DFT results

Heusler Cu$_2$InSc (Fm$\bar{3}$m) (monocrystalline, zero surface specularity, mean over crystallographic orientations) was studied in RPBE + a Boltzmann size-effect model (remark: not checked against measurements; its bulk resistivity comes from a calculation that missed its lab check), where its film resistivity ρ at t = 5 nm, T = 295 K equals 29.5 μΩ cm, its film resistivity ρ at t = 10 nm, T = 295 K equals 22.6 μΩ cm, its film resistivity ρ at t = 20 nm, T = 295 K equals 19.0 μΩ cm and its film resistivity ρ at t = 50 nm, T = 295 K equals 16.9 μΩ cm.

The CTB on (111) in Cu$_3$Pd (Pm$\bar{3}$m) was studied in r2SCAN meta-GGA (remark: rough), where its dilatation normal to the fault plane equals -0.02 Å.